Computed values

copper (Fm-3m), interstitial H paired with Ni substituting for Cu, 108-site cell, d_pair = 1.64 Å, 4 host neighbors in common, CN(H–Cu) = 5 by PBEsol on rescaled r2SCAN geometries (remark: not checked against measurements) -> binding energy (positive for attraction) 0.179 eV
Mo (Im-3m), Ti-B pair (Ti on Mo's site and interstitial B), 108-site supercell, 3.50 Å apart, sharing 2 host neighbours, B beside 6 Mo by PBEsol on rescaled r2SCAN geometries (remark: not checked against measurements; the interaction reaches far, so further shells and periodic images may matter) -> binding energy (positive for attraction) 0.061 eV